Formula, Space group, Functional, Result
Cs2SrMgF6, P4/mmm, r²SCAN, principal component of the electric field gradient at the cesium site 0.034 ×10²¹ V/m²; asymmetry parameter η of the Cs EFG tensor 0.00; Cs quadrupolar coupling magnitude 0.0028 MHz; highest pure quadrupole resonance frequency of cesium 0.0006 MHz; principal component of the electric field gradient at the strontium site 9.39 ×10²¹ V/m²; asymmetry parameter η of the Sr EFG tensor 0.00
SrAu4In6, I-42m, r²SCAN, interband ε2 at 3 eV 8.3; interband ε2 at 5 eV 3.0